Calculated properties

compound & symmetry & theory & remark & formation energy [eV per atom] \\
\hline
ilmenite-type SnZnO₃ & - & DFT (PBEsol) & - & -1.6 \\
MgCuAgSiTe₄ & No. 82 & DFT (PBEsol) & - & -0.2 \\
AlRhMo₂ & No. 47 & PET-MAD-S 1.6 (machine-learned potential) & - & -0.3 \\
HgCa₂Si & No. 225 & DFT (PBEsol) & - & -0.5 \\
Mo2H & C2/m & r2SCAN+SOC & doubtful: it includes the strain energy of another functional's geometry & 0.1 \\
chalcopyrite TlAgSe₂ & - & PET-OMAD-S (machine-learned potential) & - & -0.1 \\
CdTi4SnC2 & P-6m2 & PET-OMat-S (machine-learned potential) & - & -0.7 \\
LaSc3 & Cmmm & BEEF-vdW & - & 0.1 \\
stannite-type CdCu₂GeTe₄ & - & MS0 & - & -0.2 \\
ZrHfLu₄N₆ & No. 12 & optB88-vdW & doubtful: it includes the strain energy of another functional's geometry & -2.2 \\
TiCa₆S₈ & No. 225 & DFT (r2SCAN) & - & -2.3 \\
Pt₂WS₆ & No. 12 & SCAN+rVV10 & - & -0.4 \\
PtSrH₄ & No. 71 & hybrid DFT (HSE06) & doubtful: it includes the strain energy of another functional's geometry & -0.6 \\
B₃PAsSb & No. 8 & DFT (r2SCAN) & - & 0.0 \\
RhV₂C & No. 160 & DFT (PBEsol) & - & -0.5 \\
Cd3HgS2Se2 & Pmm2 & DFT (r2SCAN) & - & -0.6 \\